First-principles data

## Li3LuF6 (R3)
r2SCAN results
formation energy: -3.59 eV/atom

## Cs2P4S11 (C2)
r2SCAN results
formation energy: -0.58 eV/atom

## KCaFe4As4 (P4/mmm)
PBE results
formation energy: -0.42 eV/atom

## K2Sr3O4 (R-3m)
r2SCAN results
formation energy: -2.31 eV/atom

## calcite-type FeBO3
r2SCAN+U results
formation energy: -2.19 eV/atom

## MnNiAs (Cmc21)
r2SCAN results
formation energy: -0.37 eV/atom

## Na2Ni2TiO5 (Pm)
r2SCAN+U results
formation energy: -2.04 eV/atom

## ThTi2N4 (P21/m)
r2SCAN results
formation energy: -1.72 eV/atom